cubic H₆PdRb₂ [Fm3̄m], uniaxial [110] strain of -1.6% by DFT-LDA -> strain energy 0.353 meV atom⁻¹, applied uniaxial stress (σ > 0 for tension) -0.338 GPa
LaZrCo2Si2 [P-3m1], -1% biaxial strain in the (0001) plane by SevenNet-l3i5 (machine-learned potential) -> strain energy 2.627 meV atom⁻¹, mean in-plane stress σ∥ (positive = tensile) -2.427 GPa